DFT results

Calculations on InGaPSb (space group P3m1) with MGGAC yield a computed band gap of 0.0 eV.
With DFT (r2SCAN), we obtain for rhombohedral KBrCl₂ (space group R-3m) (sheared by +3% between the [1-100] and [0001] axes) (remark: without LO-TO splitting) a highest phonon wavenumber at q = 0 (without LO–TO splitting) of 272 1/cm.
With DFT-LDA, we obtain for orthorhombic TiNi₂ (space group Cmcm) a near-Fermi-level density of states (DOS, window half-width ≈ 0.4 eV) of 0.856 states/eV per atom.
Calculations on tetragonal CaCuNiP₂ (space group I-4m2) with rSCAN yield a mean atomic volume of 15 Å³/atom.
With DFT (r2SCAN), we obtain for trigonal ordered Mg₀.₁₂₅Zn₀.₈₇₅O (space group P3m1) a mean atomic volume of 12 Å³/atom.
Calculations on cubic Cu₇Si (space group Fm-3m) (under uniaxial strain of +1% in the [110] direction) with hybrid DFT (HSE06) yield a min. optical phonon freq. at Γ (imag. as negative) of 76.86 1/cm.
Calculations on orthorhombic TeSe₃O₈ (space group Ama2) (under uniaxial strain of -3% in the [010] direction) with HSE06+D3(BJ) yield a computed band gap of 4.6 eV.
Calculations on cubic NaKS (space group F-43m) with DFT (PBEsol) yield a Hill-averaged Poisson ratio of 0.339, a polycrystalline longitudinal sound velocity of 4.350 km s⁻¹, a S-wave velocity of the polycrystalline material of 2.145 km s⁻¹ and a ΘD (elastic) of 235.3 K.
Calculations on hexagonal Mo₃Co₂Ni (space group P-6m2) with SevenNet-0 (machine-learned potential) yield a mean atomic volume of 13 Å³/atom.
With r2SCAN0, we obtain for monoclinic RbTlCuAuI₄ (space group C2) a mean atomic volume of 40 Å³/atom.
With PET-OMAD-S (machine-learned potential), we obtain for Sc2Ni2Ge (space group Immm) (+3% biaxial strain in the (010) plane) a min. optical phonon freq. at Γ (imag. as negative) of 99.57 1/cm.
Calculations on monoclinic AgMnAlTe₃ (space group Cm) with hybrid DFT (HSE06) (remark: not the ground state) yield a D_calc of 5.031 g/cc, a mean nearest-neighbor separation of 2.662 angstrom, a lattice constant a of 14.80 angstrom, a cell parameter along the b axis of 4.412 angstrom, a unit-cell edge length c of 6.425 angstrom and a lattice parameter β (conventional cell) of 115.7 degrees.
With hybrid DFT (HSE06), we obtain for tetragonal TaIrPtZn (space group I-4m2) a c33 of 449.1 GPa, a c44 of 113.8 GPa, a Hill-averaged Poisson ratio of 0.319, a polycrystalline longitudinal sound velocity of 4.793 km s⁻¹, a S-wave velocity of the polycrystalline material of 2.470 km s⁻¹ and a ΘD (elastic) of 334.2 K.
Calculations on tetragonal ordered Sc₀.₇₅In₀.₂₅N (space group I4/mmm) (P = 1.5 GPa) with DFT (PBEsol) yield a mean atomic volume of 11 Å³/atom.
With PBEsol on HSE06 bands + SOC, we obtain for chalcopyrite zinc silicon phosphide (space group I-42d) a directionally averaged electron mobility at 300 K of 605.1 cm² V⁻¹ s⁻¹, a μn (⊥ c, T = 300 K) of 770.7 cm² V⁻¹ s⁻¹, a μe along c at 300 K of 273.8 cm² V⁻¹ s⁻¹, a mean mobility of electrons parallel to the strained plane at T = 300 K of 522.3 cm² V⁻¹ s⁻¹ and a cross-plane electron mobility (normal to the strained plane, 300 K) of 770.7 cm² V⁻¹ s⁻¹. Experiment gives it an electron mobility of 100 cm²/(V s) (n-type, 1e17-1e18 cm-3) and an electron mobility of 100 cm²/(V s) (chalcopyrite).
Calculations on Sc4MgAg (space group P4/mmm) with hybrid DFT (HSE06) yield a near-Fermi-level density of states (DOS, window half-width ≈ 0.2 eV) of 1.112 states/eV per atom.
With optB88-vdW, we obtain for LaPdAg2 (space group R3m) (on the lattice of LaPdCu2) a near-Fermi-level density of states (DOS, window half-width ≈ 0.2 eV) of 0.437 states/eV per atom and an average band velocity magnitude at EF of 5.329 10⁵ m/s.
Calculations on SrY2F8 (space group C2/m) (-1% uniaxial strain along [001]) with DFT (r2SCAN) yield a min. optical phonon freq. at Γ (imag. as negative) of 28.46 1/cm, a direction-averaged optical dielectric constant of 2.417 and an isotropically averaged refractive index n(λ → ∞) of 1.554.
Calculations on rhombohedral Ga₃VO₇ (space group R3m) with GFN1-xTB (tight binding) yield a min. optical phonon freq. at Γ (imag. as negative) of 67.86 1/cm.
Calculations on orthorhombic ZrNbSi (space group Ima2) with WC yield a mean atomic volume of 17 Å³/atom.
With N12, we obtain for rhombohedral Cs₃Rb₂AuSb₂ (space group R-3m) an effective mass of electrons of 0.17 m₀.
With SevenNet-l3i5 (machine-learned potential), we obtain for hexagonal CaPtGa (space group P6₃/mmc) (remark: without LO-TO splitting) a highest phonon wavenumber at q = 0 (without LO–TO splitting) of 196 1/cm.
Calculations on orthorhombic NbW (space group Cmmm) (P = 5 GPa) with DFT (PBEsol) yield an electron-phonon mass enhancement parameter λ of 0.264 and an average distance an electron travels between collisions at 300 K of 17.28 nm.
Calculations on tetragonal Ba₂LaNbO₆ (space group I4/m) (under uniaxial strain of +1.6% in the [100] direction) with DFT (PBEsol) yield a min. optical phonon freq. at Γ (imag. as negative) of -69.88 1/cm.
Calculations on CsRbH2S2 (space group Pm) (+0.75% biaxial strain in the (100) plane) with PET-OMat-S (machine-learned potential) (remark: without LO-TO splitting) yield a highest phonon wavenumber at q = 0 (without LO–TO splitting) of 2600 1/cm.
Calculations on MgHg3Ir2Cu6 (space group R3m) with PET-MAD-S 1.6 (machine-learned potential) yield a K0 of 131 GPa.
With hybrid DFT (HSE06), we obtain for tetragonal ordered In₀.₂Ga₀.₈P₀.₄Sb₀.₆ (space group I-4m2) a computed band gap of 0.7 eV.
Calculations on monoclinic TaTiSi₄ (space group C2/m) with DFT-LDA yield a near-Fermi-level density of states (DOS, window half-width ≈ 0.2 eV) of 0.501 states/eV per atom.
Calculations on Sr2Ge4Sb3As (space group Cm) with B3LYP (remark: doubtful) yield a computed band gap of 0.6 eV.
Calculations on 2H-tungsten disulphide (space group P6₃/mmc) with vdW-DF-cx yield a computed band gap of 1.0 eV. When WS2 (P63/mmc) is measured, the band gap is 1.3 eV (approximate).
Calculations on monoclinic Ta₃TiCN₃ (space group Pm) with DFT (PBEsol) yield a heat of formation of -1.1 eV atom⁻¹.
Calculations on hexagonal HfZr₂MoN₄ (space group P-6m2) with DFT-LDA yield a mean atomic volume of 11 Å³/atom.